Within HSE06, as a correction to r2SCAN+rVV10, the (0001) trigonal Nb4Sr5O15 surface (P-3c1, trigonal) is found to have an IP (HSE06) of 6.39 eV and a HSE06 electron affinity of 1.99 eV. Within PBEsol, tetragonal RuHf7Ba16O32 (P4/mmm, tetragonal) is found to have an atomic volume of 16.2 Å3/atom. triclinic RuCd8Hg3Se12 (P1, triclinic) was studied in r2SCAN+rVV10, where its density ρ equals 6.32 g/cm³ and its cohesive energy Ec equals 2.63 eV/atom. the (11-1) monoclinic AlLiF4 surface (P21/c, monoclinic) was studied in r2SCAN+rVV10, where its semilocal EA equals 1.50 eV and its E_vac − E_VBM (semilocal DFT) equals 10.30 eV.